Calculated properties

According to r²SCAN+D3(BJ), a freestanding sheet of Sb1 Si1 Te3 (space group R-3, No. 148) (4 monolayers) has an ionization energy of 4.8 eV. At the r2SCAN level, the (100) surface of K2CdSnS4 (space group C2) (17.7 Å film) shows an ionization energy of 6.0 eV. At the LDA level, a freestanding sheet of Cd1 I2 shows an ionization energy of 6.4 eV. At the HSE06 level, the (010) surface of Al2PSb (space group Pmc21) (14.2 Å film) shows an ionization energy of 5.0 eV. According to r2SCAN, the (100) face of Br2 Cs1 F2 Rb1 (space group I4mm, No. 107) (6.2-Å-thick slab) has an ionization energy of 4.7 eV. At the r2SCAN level, the (100) face of P2 Pd1 Rb2 (space group Cmcm, No. 63) (13.0-Å-thick slab) shows an ionization energy of 2.2 eV. At the PBEsol level, the (100) face of Fr1 Na2 S4 Sb1 (space group I-42m, No. 121) (3.7-Å-thick slab) shows an ionization energy of 5.7 eV. According to r2SCAN, the (010) face of Mn2 S4 Ti1 (space group C2/m, No. 12) (4.9-Å-thick slab) (remark: doubtful) has an ionization energy of 5.6 eV. According to PBEsol, the (10-10) face of Cl6 Mn1 Sn1 Tl2 (space group R-3, No. 148) (8.6-Å-thick slab) (remark: not the ground state) has an ionization energy of 5.6 eV. According to LDA, a Sb-for-P substitution (Sb$_\text{P}$) (site 2 of 5) in a sheet of As1 P5 (1 of 25 replaced) (remark: doubtful) has an ionization energy of 5.2 eV. At the N12-SX level, the (100) face of C3 Mg2 (space group C2/m, No. 12) (9.3-Å-thick slab) shows an ionization energy of 4.3 eV. At the HSE03 level, a neutral missing O atom (v$_\text{O}$) in a sheet of Cl2 O4 Sr1 (supercell of 28 atoms) (remark: doubtful) shows an ionization energy of 5.9 eV. According to HISS, the (11-20) face of Ba1 O3 Pd1 (space group P6$_3$mc, No. 186) (11.3-Å-thick slab) has an ionization energy of 6.7 eV. According to HSE06, the (110) face of Ag1 Cl1 (space group P4$_2$/mnm, No. 136) (17.5-Å-thick slab) (remark: doubtful: the cells may differ in a second way, such as a distortion that only some of them made, so their differences needn't come from the stated change) has an ionization energy of 7.3 eV. Experiment gives Ag1 Cl1 (Fm-3m) an ionisation energy of 6 eV (photoemission threshold). According to r²SCAN+rVV10, the (100) surface of Pb3Sn2S4Se (space group I4mm) (8.3 Å film) (remark: doubtful: the cells may differ in a second way, such as a distortion that only some of them made, so their differences needn't come from the stated change) has an ionization energy of 4.5 eV. According to LDA, the (001) face of Br4 I2 Rb2 Ti1 (space group C2/m, No. 12) (12.4-Å-thick slab) has an ionization energy of 6.0 eV. According to rVV10, a freestanding sheet of Ag1 C4 N3 (space group Ima2, No. 46) (2 monolayers) has an ionization energy of 6.0 eV. At the rMS-RPBEl level, the (110) face of Rb2 Te5 (space group C2/m, No. 12) (20.2-Å-thick slab) shows an ionization energy of 3.5 eV. At the BEEF-vdW level, the (100) face of La1 O1 P1 Zn1 (space group P4/nmm, No. 129) (6.0-Å-thick slab) shows an ionization energy of 4.0 eV. At the BEEF-vdW level, the (100) surface of CaAlSi (space group I41md) (4.2 Å film) shows an ionization energy of 3.4 eV. According to HSEsol, the (100) face of Co1 F3 Na1 (space group Pnma, No. 62) (5.6-Å-thick slab) (remark: not the ground state) has an ionization energy of 6.7 eV. At the HSE06 level, a neutral missing O atom (v$_\text{O}$) (site 2 of 3) in a sheet of As2 O3 (supercell of 20 atoms) shows an ionization energy of 5.8 eV. At the rVV10 level, a freestanding sheet of Br1 I1 Nb1 Se2 (space group P-1, No. 2) (2 monolayers) shows an ionization energy of 5.2 eV. At the r2SCAN level, the (010) surface of Cu2CdGeSeTe3 (space group Cm) (4.3 Å film) shows an ionization energy of 5.4 eV.